Computed values

Within transition-state theory on rev-vdW-DF2//r2SCAN+rVV10, the reaction C-H* + RuO4 → C-(RuO4·H)* at a full inhibitor layer of butanoic acid (bound by nPrCOOH + OH* → C4H7O2* + H2O; 0.7 per nm²) on methylated amorphous SiO₂ with 2.8 Si-CH₃/nm² and 1.4 OH/nm² (model of SiOCH) (1.45 nm² cell, gas at 10 Pa) (remark: not checked against measurements; one patch of a glass that a learned potential made; the slab may have a lower form; with estimated vibrations) is found to have a log10 of the net rate per site in s⁻¹ at 150 °C, ignoring competing reactions of -10.1, a log10 of the net rate per site in s⁻¹ at 250 °C, ignoring competing reactions of -8.4 and a log10 of the net rate per site in s⁻¹ at 350 °C, ignoring competing reactions of -8.9.